Calculated properties

solute sulfur at the asymmetric Σ75 (3 -4 0)/(2 -11 10) interface between two body-centred cubic tungsten grains misoriented by 52.2°, lowest arrangement found, 2.66 solute atoms per nm² by RPBE (remark: not checked against measurements) -> mean solute segregation energy relative to the most stable bulk W site (negative for binding) -3.10 eV